Simulation summary

Calculations on MgNb2O4 (space group #44) with r2SCAN yield a density of 5.85 g/cm³, an energy above competing phases of 10 meV/atom and a cohesive energy of 6.45 eV/atom.
Calculations on YGe2 (space group Cmmm) with r2SCAN yield a share of sunlight that a flat surface absorbs of 39 %, a plasmonic quality −ε1/ε2 at 555 nm of 0.29, a reflectance at 555 nm of 61 %, a transmittance of daylight through a film 10 nm thick of 23 % and a contrast of the reflectance between polarisations at 555 nm of 9 points.
Calculations on ScGaAl2 (space group #123) with r2SCAN, from the optical spectrum yield a plasma energy of the free electrons of 6.03 eV.
Calculations on La3TlN (space group Pm-3m) with r2SCAN yield a phonon-limited resistivity at 300 K of 42 μΩ cm.
With an optimally tuned hybrid (PBE-based), we obtain for Ag2HgI4 (space group #82) a tuned share of exact exchange at short range of 37.3 % and a spread of the Wannier function that it's tuned on of 7.26 Å².
Calculations on PbTaS2 (space group #166) with r2SCAN yield a density of 8.42 g/cm³, a cohesive energy of 5.06 eV/atom and a states at Fermi level of 0.402 per eV per atom.
With r2SCAN with independent particles and HSE06's gap, where absorption reaches 1 per μm, we obtain for CaTa2O6 (space group #162) (gap: HSE06, wavelength: 589, thickness: 500) (remark: by direct transitions alone, 0.05 eV above the indirect gap) a photon energy at which absorption reaches 1 per μm of 5.91 eV.
Calculations on CuIn3P2S2 (space group P-4m2) with r2SCAN, quasi-harmonic to first order yield a thermal expansion along c at 300 K by r2SCAN of 5.4 10⁻⁶/K.
With r2SCAN+rVV10, we obtain for NaTlBa2Te4 (space group #121) a density of 6.07 g/cm³, an energy above competing phases of 42 meV/atom and a cohesive energy of 3.54 eV/atom.
With r2SCAN+rVV10, we obtain for P8S3 (space group #146) a computed Kane energy of the transition across the least direct gap of 0.27 eV.
Calculations on Zn2P2Se6 (space group C2/m) with a fit to the RPA's screening (on r2SCAN's bands) yield an inverse range of the screening of 1.23 Å⁻¹.
Calculations on Ti3CSb (space group #63) (wavelength: 633, thickness: 10) with PBEsol, for the best-conducting or the mean polarisation yield an energy of the lowest plasmon for the best-conducting or the mean polarisation of 18.43 eV.
Calculations on Cu4TiS4 (space group #121) with r2SCAN+D4 yield a net magnetic moment of 0.0 μB/atom.
With r2SCAN, we obtain for Na3Tb(BO3)2 (space group #19) (remark: 4f levels left out) a computed least direct gap of 4.18 eV.
Calculations on LuCl3 (space group C2/m) with r2SCAN+rVV10 yield a formation energy of -2.6 eV/atom. In experiments on it, the formation enthalpy is -227.9 kcal/mol (298 K).
With r2SCAN, we obtain for Sr3IrN3 (space group P63/m) a formation energy of -0.7 eV/atom.